Calculated properties

PBE predicts that SnSi4C5 (P3m1) (-2.4% biaxial strain in the (0001) plane) has a lowest optical-branch frequency at the BZ center (negative for an imaginary mode) of 100.6 cm-1.
rev-vdW-DF2 predicts that OSTi (P3m1, trigonal) has a lowest optical-branch frequency at the BZ center (negative for an imaginary mode) of 217.8 cm-1.
PET-OMAD-S (machine-learned potential) predicts that ordered Hf₀.₅Zr₀.₅C (P4/mmm, tetragonal) (uniaxial strain ε = -3% along [100]) has a lowest optical-branch frequency at the BZ center (negative for an imaginary mode) of 165.1 cm-1.
MEAM (force field) gives hcp Al (P63/mmc) a lowest optical-branch frequency at the BZ center (negative for an imaginary mode) of 119.7 cm-1.
PET-MAD-S 1.6 (machine-learned potential) gives PtSiTi (Pnma, orthorhombic) (biaxially strained by +2% in the (010) plane) a lowest optical-branch frequency at the BZ center (negative for an imaginary mode) of 71.30 cm-1.
PBEsol+D3 predicts that Bi₂CaMg₂ (P3̄m1, trigonal) has a lowest optical-branch frequency at the BZ center (negative for an imaginary mode) of 61.19 cm-1.
PBEsol predicts that a sheet of WMoS4 (+0.8% uniaxial strain along a shortest lattice vector) has a lowest optical-branch frequency at the BZ center (negative for an imaginary mode) of 144.3 cm-1.
PBE predicts that NbAs (niobium arsenide) (I4₁md, tetragonal) has a lowest optical-branch frequency at the BZ center (negative for an imaginary mode) of 141.3 cm-1.
PET-OMAD-S (machine-learned potential) predicts that BiGaGeTe₄ (I4̄m2, tetragonal) has a lowest optical-branch frequency at the BZ center (negative for an imaginary mode) of -85.08 cm-1.
MACE-MPA-0 (machine-learned potential) predicts that half-Heusler MnNiSb (F4̄3m, cubic) has a lowest optical-branch frequency at the BZ center (negative for an imaginary mode) of 184.7 cm-1.
When HfO2 (phase not stated) is measured, the electronic permittivity is 4 (from refractive index squared) and the refractive index is 1.95 (infrared). PBEsol predicts that rutile hafnium oxide (P4₂/mnm, tetragonal) has a lowest optical-branch frequency at the BZ center (negative for an imaginary mode) of 96.41 cm-1, a direction-averaged optical dielectric constant of 4.724, an isotropically averaged refractive index n(λ → ∞) of 2.173 and an extraordinary minus ordinary refractive index of 0.134.
SevenNet-l3i5 (machine-learned potential) predicts that Ag₃Bi₂SbSe₆ (P3̄m1, trigonal) has a lowest optical-branch frequency at the BZ center (negative for an imaginary mode) of -42.26 cm-1.
rev-vdW-DF2 predicts that CdCl₂ (cadmium chloride) (R3̄m, rhombohedral) (ε_biax = +1.5% in the (0001) plane, all other strains zero) has a lowest optical-branch frequency at the BZ center (negative for an imaginary mode) of 123.8 cm-1.
MACE-MPA-0 (machine-learned potential) predicts that fluorite-type CoSi2 (Fm-3m) (+1.6% biaxial strain in the (001) plane) has a lowest optical-branch frequency at the BZ center (negative for an imaginary mode) of 298.3 cm-1.
PBEsol predicts that L10 FeNi (P4/mmm, tetragonal) (uniaxial strain ε = -1.6% along [001]) has a lowest optical-branch frequency at the BZ center (negative for an imaginary mode) of 218.6 cm-1.
PET-MAD-S 1.6 (machine-learned potential) predicts that C₂InV (R3m, rhombohedral) has a lowest optical-branch frequency at the BZ center (negative for an imaginary mode) of 122.9 cm-1.
MACE-MPA-0 (machine-learned potential) gives Pb2CdSe3 (P-3m1) a lowest optical-branch frequency at the BZ center (negative for an imaginary mode) of 41.75 cm-1.
PBEsol gives LiAuF₆ (lithium hexafluoroaurate) (R3̄, rhombohedral) a lowest optical-branch frequency at the BZ center (negative for an imaginary mode) of 106.3 cm-1.
rigid-ion Morse (force field) gives O₈SiSn₂Ti (P1̄, triclinic) a lowest optical-branch frequency at the BZ center (negative for an imaginary mode) of 153.5 cm-1.
PBEsol predicts that MoN₂Ta (P3̄m1, trigonal) has a lowest optical-branch frequency at the BZ center (negative for an imaginary mode) of 172.5 cm-1.
PBE predicts that I₆KNa₂Sb (P4/m, tetragonal) has a lowest optical-branch frequency at the BZ center (negative for an imaginary mode) of -68.23 cm-1.
MACE-MPA-0 (machine-learned potential) predicts that a 2D form of GeSc₂Te₄ has a lowest optical-branch frequency at the BZ center (negative for an imaginary mode) of 20.20 cm-1.
PBEsol gives PbGeO3 (Pm-3m) (remark: doubtful) a lowest optical-branch frequency at the BZ center (negative for an imaginary mode) of 48.28 cm-1.
MACE-MPA-0 (machine-learned potential) gives a 2D form of Bi₂SnTe₄ a lowest optical-branch frequency at the BZ center (negative for an imaginary mode) of 25.67 cm-1.
rigid-ion Morse (force field) predicts that hexagonal BaTiO3 (P63/mmc) (-2% uniaxial strain along [1-100]) has a lowest optical-branch frequency at the BZ center (negative for an imaginary mode) of 68.62 cm-1.
PBEsol gives As₃GaIn₂ (I4̄m2, tetragonal) (biaxially strained by +2.4% in the (001) plane) a lowest optical-branch frequency at the BZ center (negative for an imaginary mode) of 49.79 cm-1.
LDA predicts that C (R-3m) (-1.6% biaxial strain in the (0001) plane) has a lowest optical-branch frequency at the BZ center (negative for an imaginary mode) of 30.11 cm-1.
PET-MAD-S 1.6 (machine-learned potential) gives ordered CdS₀.₄Se₀.₂Te₀.₄ (R3m, rhombohedral) a lowest optical-branch frequency at the BZ center (negative for an imaginary mode) of 23.06 cm-1.
WC gives ClNi₂P (P4̄m2, tetragonal) (biaxially strained by +2% in the (001) plane) a lowest optical-branch frequency at the BZ center (negative for an imaginary mode) of 107.8 cm-1.
PBEsol predicts that LaB2 (I4/mmm) (on the lattice of LaC2) has a lowest optical-branch frequency at the BZ center (negative for an imaginary mode) of 168.9 cm-1.
PBEsol predicts that KO₂Sc (R3̄m, rhombohedral) (uniaxial strain ε = +1.5% along [11̄00]) has a lowest optical-branch frequency at the BZ center (negative for an imaginary mode) of 124.9 cm-1.
As measured, unstrained ZnS (phase not stated) has an electronic permittivity of 5.13. PBE predicts that hexagonal zinc sulfide (biaxially strained by -2.4% in the (0001) plane) has a lowest optical-branch frequency at the BZ center (negative for an imaginary mode) of 70.29 cm-1 and a direction-averaged optical dielectric constant of 5.862.